Simulation summary

Compound; Symmetry; Method; Softest optical mode frequency at q = 0 (negative if unstable) [cm-1]
In2 N1 O1 Sc6; P4/mmm; SevenNet-0 (machine-learned potential); 39.84